DFT results

Formula, Symmetry, System, Method, Remark, Result
rhombohedral PbSnSSe, "R3m, no. 160", +2.4% biaxial strain in the (0001) plane, PBE0-1/3, "doubtful: the cells may differ in a second way, such as a distortion that only some of them made, so their differences needn't come from the stated change", calculated direct band gap 1.322 eV
orthorhombic Ta5Ge, "Cmmm, no. 65", -, DFT-HSE06, -, electronic density of states near the Fermi level (within about 0.2 eV) 0.468 states/eV per atom
Cs3KRb2Au3I3, Cm, -, DFT-r2SCAN, -, lowest zone-centre optic mode frequency (negative when imaginary) 28.78 1/cm; mean electronic dielectric constant ε∞ 3.101; polarization-averaged long-wavelength refractive index 1.761
monoclinic Zn4TeSeCl4, "C2/m, no. 12", -, DFT (LDA), -, calculated electronic band gap 0.00 eV